Cd2Pt6Si (#12); PET-OMat-S (machine-learned potential); K_0: 159 GPa
Rb2CdGeTe4 (#121); DFT (r2SCAN); K_0: 18 GPa